{"formula": "NiZnAs", "sg": "#216", "xc": "phonons alone in r²SCAN, at 300 K", "electron λ_mfp (300 K, r2SCAN) [nm]": 5.3}
{"formula": "CsRbHfCl6", "sg": "#156", "xc": "DFT-r2SCAN", "mean atomic volume [Å³/atom]": 30.2}
{"formula": "RbLiSnO2", "sg": "#12", "xc": "r²SCAN, of the electrons alone, at long wavelengths", "index of refraction (n)": 1.908, "Δn": 0.270}
{"formula": "PdTl", "sg": "#221", "xc": "DFT-r2SCAN", "flat-surface solar absorptance [%]": 35, "plasmonic FOM (−Re ε/Im ε) at 633 nm": 0.82, "optical reflectance for 633 nm light [%]": 69, "light transmittance τv of a layer of thickness 10 nm under daylight illumination [%]": 33}
{"formula": "Mg2Pb", "sg": "Pnma", "xc": "r²SCAN, for the best-conducting or the mean polarisation", "energy ħω_pl of the lowest plasma resonance (highest-conductivity or mean polarisation) [eV]": 12.20}
{"formula": "NaBaBO3", "sg": "#12", "xc": "r²SCAN, of the electrons alone, at long wavelengths", "Δn": 0.047, "index of refraction (n)": 1.726}
{"formula": "Ba2BiSb2", "sg": "Immm", "xc": "DFT-PBEsol", "ωln [meV]": 6.1, "λL (clean limit) [nm]": 83, "superconducting coherence length in the clean limit [nm]": 48, "superconducting gap variation over the Fermi surface [%]": 63, "product λ⟨ω²⟩ of EPC constant and mean square phonon frequency [meV²]": 74}
{"formula": "Ba3Ce2O7", "sg": "#36", "xc": "DFT-r2SCAN", "calculated energy band gap [eV]": 2.54}
{"formula": "YRhH3", "sg": "#63", "xc": "phonons alone in PBEsol, at 300 K", "electron MFP at 300 K [nm]": 15.6}
{"formula": "ditin trioxide", "sg": "#31", "xc": "r²SCAN+rVV10", "calculated density [g/cm3]": 6.33, "ΔE vs. competing phases [meV/atom]": 56, "cohesive energy (E_coh) [eV/atom]": 4.80}
{"formula": "Hg6(PF6)Te4F3", "sg": "#146", "xc": "DFT-r2SCAN", "ion-clamped dielectric constant (r²SCAN)": 3.43}
{"formula": "Cs2AuSb", "sg": "Cmcm", "xc": "r²SCAN+rVV10", "mean atomic volume [Å³/atom]": 40.7}
{"formula": "PbB2O4", "sg": "Pbcn", "xc": "r²SCAN, of the electrons alone, at long wavelengths", "index of refraction (n)": 1.869, "Δn": 0.126}
{"formula": "ZnP2S3", "sg": "P-1", "xc": "DFT-HSE06", "calculated energy band gap [eV]": 1.59}
{"formula": "Pr3CBr5", "sg": "#2", "xc": "self-consistent phonons (a learned potential corrected by r²SCAN+rVV10, on DFT's structure as the potential relaxed it when warm)", "equilibrium volume at 300 K (SCPH, r2SCAN-corrected MLIP) [Å³/atom]": 31.28, "anharmonicity measure σ at 300 K from SCPH with an r2SCAN+rVV10-corrected potential": 0.22, "degree of anharmonicity σ at 300 K from SCPH with a machine-learned potential corrected to r2SCAN, neglecting zero-point vibrations": 0.20}
{"formula": "Cs2Mg4In2P3", "sg": "#139", "xc": "DFT (LDA)", "net magnetization [Bohr magnetons per atom]": 0.00}